Computed values

VMnZn6 in P4/mmm | MACE-MPA-0 (machine-learned potential) | isotropic shear modulus μ (Hill approximation) 53.84 GPa | E_VRH 137.7 GPa | single-crystal elastic constant C11 146.7 GPa | single-crystal elastic constant C12 81.81 GPa | single-crystal elastic constant C13 84.09 GPa | single-crystal elastic constant C33 138.6 GPa
stishovite (SiO2) in P42/mnm | PET-OMAD-S (machine-learned potential) | isotropic shear modulus μ (Hill approximation) 203.4 GPa | E_VRH 491.7 GPa | single-crystal elastic constant C11 401.3 GPa | single-crystal elastic constant C12 190.9 GPa | single-crystal elastic constant C13 179.9 GPa | single-crystal elastic constant C33 687.0 GPa [measured: shear modulus 220 GPa (stishovite (rutile structure), 298 K, isotropic average), Young's modulus 536.2 GPa (stishovite), C11 453 GPa (stishovite (rutile structure), 298 K), C12 207 GPa (stishovite, Brillouin scattering), C13 203 GPa (stishovite (rutile structure), 298 K), C33 776 GPa (stishovite (rutile structure), 298 K)]
intermetallic Mo₃Cr₃Pb₂ in R32 | PET-OMat-S (machine-learned potential) | isotropic shear modulus μ (Hill approximation) 39.75 GPa | E_VRH 107.1 GPa | single-crystal elastic constant C11 165.4 GPa | single-crystal elastic constant C12 113.0 GPa | single-crystal elastic constant C13 78.66 GPa | single-crystal elastic constant C33 182.7 GPa
niobium iron antimonide half-Heusler | DFT-PBEsol | isotropic shear modulus μ (Hill approximation) 88.51 GPa | E_VRH 228.8 GPa | single-crystal elastic constant C11 341.1 GPa | single-crystal elastic constant C12 105.5 GPa | single-crystal elastic constant C44 73.01 GPa
gallium phosphide in Pa3̄ | GFN1-xTB (tight binding) | isotropic shear modulus μ (Hill approximation) 40.29 GPa | E_VRH 99.85 GPa | single-crystal elastic constant C11 121.1 GPa | single-crystal elastic constant C12 35.18 GPa | single-crystal elastic constant C44 38.60 GPa [measured: GaP (F-43m): shear modulus 56.5 GPa, Young's modulus 142 GPa]
Hf2SeS in Imm2 | PET-MAD-S 1.6 (machine-learned potential) | isotropic shear modulus μ (Hill approximation) 81.26 GPa | E_VRH 203.1 GPa | VRH Poisson's ratio 0.249 | polycrystalline P-wave velocity 4.769 km/s | shear sound speed (polycrystalline) 2.755 km/s | ΘD (elastic) 346.5 K
HgZnSeTe in R3m | SevenNet-l3i5 (machine-learned potential) | isotropic shear modulus μ (Hill approximation) 13.34 GPa | E_VRH 35.85 GPa | single-crystal elastic constant C11 56.14 GPa | single-crystal elastic constant C12 27.40 GPa | single-crystal elastic constant C13 26.57 GPa | single-crystal elastic constant C33 73.69 GPa
YSc2N3 in P-3m1 | DFT-PBE (remark: doubtful) | isotropic shear modulus μ (Hill approximation) 134.3 GPa | E_VRH 322.9 GPa | single-crystal elastic constant C11 361.4 GPa | single-crystal elastic constant C12 94.16 GPa | single-crystal elastic constant C13 84.56 GPa | single-crystal elastic constant C33 376.2 GPa
wurtzite gallium bismuthide | DFT-PBEsol | isotropic shear modulus μ (Hill approximation) 21.55 GPa | E_VRH 55.23 GPa | single-crystal elastic constant C11 73.56 GPa | single-crystal elastic constant C12 31.25 GPa | single-crystal elastic constant C13 20.42 GPa | single-crystal elastic constant C33 88.03 GPa
bismuth oxide in Fd3̄m | DFT (LDA) | isotropic shear modulus μ (Hill approximation) 21.78 GPa | E_VRH 57.54 GPa | single-crystal elastic constant C11 73.17 GPa | single-crystal elastic constant C12 43.77 GPa | single-crystal elastic constant C44 28.35 GPa [measured: Bi2O3 (β (tetragonal)): Young's modulus 90 GPa (490 nm film on fused quartz, (021) oriented, nanoindentation)]
Bi₂Sb₂SeTe₅ in R3m | MACE-MPA-0+D3(BJ) (machine-learned potential) | isotropic shear modulus μ (Hill approximation) 18.28 GPa | E_VRH 47.18 GPa | single-crystal elastic constant C11 69.14 GPa | single-crystal elastic constant C12 22.98 GPa | single-crystal elastic constant C13 28.49 GPa | single-crystal elastic constant C33 45.13 GPa
Pb3HgSTe3 in P3m1 | PET-OMat-S (machine-learned potential) | isotropic shear modulus μ (Hill approximation) 3.85 GPa | E_VRH 10.89 GPa | single-crystal elastic constant C11 40.56 GPa | single-crystal elastic constant C12 37.79 GPa | single-crystal elastic constant C13 13.46 GPa | single-crystal elastic constant C33 18.07 GPa
ThSbTe in P4/nmm | PET-OMat-S (machine-learned potential) | isotropic shear modulus μ (Hill approximation) 34.13 GPa | E_VRH 88.03 GPa | single-crystal elastic constant C11 109.9 GPa | single-crystal elastic constant C12 65.86 GPa | single-crystal elastic constant C13 39.87 GPa | single-crystal elastic constant C33 118.2 GPa
In₂NP in P4̄m2 | PET-MAD-S 1.6 (machine-learned potential) | isotropic shear modulus μ (Hill approximation) 38.61 GPa | E_VRH 101.8 GPa | single-crystal elastic constant C11 163.0 GPa | single-crystal elastic constant C12 45.89 GPa | single-crystal elastic constant C13 77.67 GPa | single-crystal elastic constant C33 112.1 GPa
Au4Al5Ga3 in P-42m, P-42m order with 58% unlike pairs | MACE-MPA-0 (machine-learned potential) | isotropic shear modulus μ (Hill approximation) 31.21 GPa | E_VRH 84.01 GPa | ΔE relative to the P4̄3m configuration -1.545 meV atom⁻¹ | VRH Poisson's ratio 0.346 | polycrystalline P-wave velocity 4.002 km/s | shear sound speed (polycrystalline) 1.943 km/s
intermetallic Nb₂Ir₃Co₃ in P4̄m2 | MACE-MPA-0 (machine-learned potential) | isotropic shear modulus μ (Hill approximation) 131.1 GPa | E_VRH 341.3 GPa | single-crystal elastic constant C11 411.8 GPa | single-crystal elastic constant C12 219.7 GPa | single-crystal elastic constant C13 222.3 GPa | single-crystal elastic constant C33 433.9 GPa
intermetallic ThBi₂ in P4/nmm | PET-OMat-S (machine-learned potential) | isotropic shear modulus μ (Hill approximation) 24.23 GPa | E_VRH 64.35 GPa | single-crystal elastic constant C11 96.59 GPa | single-crystal elastic constant C12 66.80 GPa | single-crystal elastic constant C13 39.51 GPa | single-crystal elastic constant C33 84.45 GPa
SrScFeMnO₆ in R3 | PET-OMat-S (machine-learned potential) | isotropic shear modulus μ (Hill approximation) 75.94 GPa | E_VRH 193.6 GPa | single-crystal elastic constant C11 268.6 GPa | single-crystal elastic constant C12 111.7 GPa | single-crystal elastic constant C13 81.89 GPa | single-crystal elastic constant C33 215.8 GPa
InAlAsSb in Pmm2, constrained to the InGaAsSb lattice | DFT-PBE | isotropic shear modulus μ (Hill approximation) 26.44 GPa | E_VRH 66.75 GPa
InNaO in P4/mmm | MACE-MPA-0 (machine-learned potential) | isotropic shear modulus μ (Hill approximation) 37.91 GPa | E_VRH 94.33 GPa | highest phonon frequency at q = 0 for the cell used in the calculation 375.9 cm⁻¹
In2AlN3 in Immm, on the lattice of Sc2AlN3 | CHGNet 0.3.0 (machine-learned potential) | isotropic shear modulus μ (Hill approximation) 68.13 GPa | E_VRH 192.1 GPa | VRH Poisson's ratio 0.410 | polycrystalline P-wave velocity 7.525 km/s | shear sound speed (polycrystalline) 2.942 km/s | ΘD (elastic) 453.4 K
Ti₃Co₃Ge₂Si in P6̄ | PET-OMat-S (machine-learned potential) | isotropic shear modulus μ (Hill approximation) 80.46 GPa | E_VRH 208.1 GPa | single-crystal elastic constant C11 260.6 GPa | single-crystal elastic constant C12 107.0 GPa | single-crystal elastic constant C13 132.6 GPa | single-crystal elastic constant C33 245.8 GPa
AuCu3-type ScIn₃ | PET-OMAD-S (machine-learned potential) | isotropic shear modulus μ (Hill approximation) 26.52 GPa | E_VRH 69.76 GPa | single-crystal elastic constant C11 95.53 GPa | single-crystal elastic constant C12 46.62 GPa | single-crystal elastic constant C44 27.99 GPa | VRH Poisson's ratio 0.315
HfTiN2 in P-3m1 | PET-OMat-S (machine-learned potential) | isotropic shear modulus μ (Hill approximation) 124.2 GPa | E_VRH 316.2 GPa | single-crystal elastic constant C11 392.7 GPa | single-crystal elastic constant C12 94.62 GPa | single-crystal elastic constant C13 160.8 GPa | single-crystal elastic constant C33 504.7 GPa